Computed values

Crystal; Symmetry; Theory; Remark; Energy of mixing from AgTaO3 and AgNbO3 in the Pm-3m structure [meV/atom]
Ag4TaNb3O12; Im-3m; r2SCAN+rVV10; doubtful: the cell and its end members may not have kept one structure; 0.257
Ag4Ta3NbO12; Im-3m; MS1; doubtful: it includes the strain energy of another functional's geometry; 0.114